crystal & space group & system & functional & ionization potential [eV] \\
\hline
(010)-oriented TaVO$_5$ surface & #11 & 7.5 Å thick & r2SCAN+rVV10 & 6.96 \\